When one impact of a neutral 8 eV He atom on bare W(100) (incident along the normal, on a line that passes 1.86 Å from W at the top and 1.99 Å from W at the top, slab at 0 K, depths below the host's highest atom, negative above it) is calculated with r2SCAN molecular dynamics (remark: one trajectory, not a mean), the rise in potential energy 102.7 fs into the simulation is 0.77 eV.
We ran r2SCAN molecular dynamics on one impact of a neutral 14.3 eV Xe atom on clean Pt(111) (incidence angle 45° from the surface normal, impact parameters 1.53 and 1.54 Å to two top-layer Pt atoms, slab at 0 K, depth measured from the topmost host atom, positive inward) (remark: one trajectory, not a mean) and found that its rise in potential energy 317.2 fs into the simulation is 2.02 eV.
We ran r2SCAN molecular dynamics on one impact of a neutral 14 eV Ar atom on graphite(0001) surface (incidence angle 45° from the surface normal, impact parameters 1.90 and 0.92 Å to two top-layer C atoms, slab at 0 K, depth measured from the topmost host atom, positive inward) (remark: one trajectory, not a mean) and found that its rise in potential energy 58.6 fs into the simulation is 4.93 eV, its rise in potential energy 70.8 fs into the simulation is 4.19 eV, its rise in potential energy 82.8 fs into the simulation is 4.47 eV, its rise in potential energy 94.8 fs into the simulation is 3.87 eV, its rise in potential energy 106.8 fs into the simulation is 4.37 eV and its rise in potential energy 147.7 fs into the simulation is 3.71 eV.
When one impact of a neutral 50 eV Ar atom on H-terminated Si(100)-(2×1) (one H per dimer atom) (incident along the normal, on a line that passes 1.92 Å from Si 1.2 Å below the top and 0.14 Å from Si 2.5 Å below the top, slab at 0 K, depths below the host's highest atom, negative above it) is calculated with r2SCAN molecular dynamics (remark: one trajectory, not a mean), the rise in potential energy 0.8 fs into the simulation is -0.01 eV, the rise in potential energy 5 fs into the simulation is 0.03 eV, the rise in potential energy 9.2 fs into the simulation is 0.21 eV, the rise in potential energy 13.4 fs into the simulation is 0.85 eV, the rise in potential energy 17.7 fs into the simulation is 3.11 eV and the rise in potential energy 22.1 fs into the simulation is 8.79 eV.
We ran r2SCAN molecular dynamics on the recoil ejection of CH3 from the surface of amorphous SiO2 with 2.1 OSiMe3 and 2.1 OH per nm² (kick along the outward normal to the group CH3 as a whole, which has 1 C-Si bond to the surface and whose C lies 0.92 Å below the highest atom, 1.45 nm² cell at 0 K, one trajectory after a recoil of 4.962 eV) (remark: a learned potential made the glass) and found that its rise in potential energy 6.7 fs into the simulation is 0.93 eV, its rise in potential energy 14.48 fs into the simulation is 2.13 eV, its rise in potential energy 25.83 fs into the simulation is 3.20 eV, its rise in potential energy 40.74 fs into the simulation is 3.80 eV and its rise in potential energy 63.24 fs into the simulation is 4.02 eV.
When one impact of a neutral 25 eV H atom on fluorinated monoclinic HfO2(-111), with 18.3 F per nm² (incident along the normal, aimed at a point 0.1 Å from the highest Hf atom, on a line that passes 0.54 Å from F 1.8 Å above the top and 0.10 Å from Hf at the top, slab at 0 K, depths below the host's highest atom, negative above it) is calculated with r2SCAN molecular dynamics (remark: one trajectory, not a mean), the rise in potential energy 16.7 fs into the simulation is 0.57 eV and the rise in potential energy 57.3 fs into the simulation is 1.06 eV.